Calculated properties

Task: estimate the HSE06 result for B in an interstitial position in cubic diamond (carbon) (remark: a lower state may be missing; the guest may have taken a host atom's site; this method missed its lab check on levels).
Answer: E$_{ZPL}$ (electron capture, initial charge 0) 2.74 eV, relaxation energy for electron capture in charge state 0 0.28 eV, average vibrational quantum for electron capture by a centre of charge 0 116 meV, HR factor S, lower limit (e⁻ capture, charge state 0) 2.4, classical CC-diagram barrier to nonradiative electron trapping by a defect of charge 0 5.30 eV and luminescence band maximum for radiative capture of an electron by the defect with charge 0 2.46 eV